Computed values

crystal; symmetry; case; method; result
BeGeP2; R3m, #160; at the lattice parameters of BeGeAs2; LDA; "mean nearest-neighbor separation 2.277 Å; mean distance between the phosphorus site and the 4 closest atoms 2.330 Å"
Ta3TiB4; Pm-3m, #221; at the lattice parameters of Ta3TiC4; PBE; "mean nearest-neighbor separation 2.224 Å; mean distance between the boron site and the 6 closest atoms 2.224 Å"